Within RPBE, cadmium telluride (CdTe) (space group F-43m) ((111) biaxial tension, equal in-plane strains, zero out-of-plane normal stress) is found to have a mean in-plane true stress (at 0.8% biaxial strain) of 0.47 GPa, a mean in-plane true stress (at 2% biaxial strain) of 1.11 GPa, a mean in-plane true stress (at 4% biaxial strain) of 2.07 GPa, a mean in-plane true stress (at 6% biaxial strain) of 2.87 GPa, a mean in-plane true stress (at 8% biaxial strain) of 3.50 GPa and a mean in-plane true stress (at 10% biaxial strain) of 3.99 GPa.